When YZnPb (P63/mmc) (-2.25% biaxial strain in the (11-20) plane) is calculated with r²SCAN+rVV10+SOC, the cell volume per atom is 23 Å3/atom. We ran PET-OMat-S (machine-learned potential) on Rb4ZrTiP4 (I222) and found that its bulk modulus B is 21 GPa. We ran HSE06+D3(BJ) on PtTiO4 (Cmmm) (remark: doubtful: it includes the strain energy of another functional's geometry) and found that its total energy with respect to the Imm2 structure is -7.55 meV/atom. When vanadium digermanide (P6222) (+3.6% biaxial strain in the (11-20) plane) is calculated with DFT (PBEsol), the DOS near E_F (about ±0.2 eV) is 0.699 states/eV per atom, the E_strain is 37.64 meV/atom and the mean biaxial stress (tension positive) is 10.84 GPa. We ran MACE-MPA-0 (machine-learned potential) on Nb5Ru (P4/mmm) (+2% biaxial strain in the (001) plane) and found that its cell volume per atom is 18 Å3/atom. We ran DD-RSH-CAM on β-PbO (Pbcm) and found that its calculated energy gap is 3.3 eV. As measured, PbO (Pbcm) has a band gap of 2.7 eV (orthorhombic, indirect). We ran hybrid DFT (HSE06) on Pd3Se4 (C2/m) and found that its cell volume per atom is 19 Å3/atom. We ran TASK on VTlBr6 (F-43m) and found that its effective mass of electrons is 1.90 m_e.